Simulation summary

| crystal | space group | method | net magnetic moment [μB/atom] |
|---|---|---|---|
| Cd₂MgY | Fm3̄m, #225 | r2SCAN | 0.00 |
| Pt₂YLiAs₂ | P6₃/mmc, #194 | r2SCAN | 0.00 |
| Li₂CN₂ | I4/mmm, #139 | HSE06 | 0.00 |
| YSiB | Imma | r2SCAN | 0.00 |
| MgKI₃ | P6₃/m, #176 | r2SCAN+rVV10 | 0.00 |
| Sr2CrWO6 | Fm-3m | r2SCAN | 0.20 |
| K3Be2F7 | C2221 | r2SCAN+rVV10 | 0.00 |
| Ca₂SbCl | R3̄m, #166 | r2SCAN+rVV10 | 0.00 |